First-principles data

- Ba5Ho8Mn4O21(110) surface (I4/m): r2SCAN+U anion-site hydrogen adsorption energy ΔE_ads 0.49 eV